Experimentally, CaF2 (Fm-3m) has a band gap of 12.6 eV. fluorite CaF2 was studied in GW (G₀W₀@PBEsol), where its theoretical Eg equals 10.65 eV.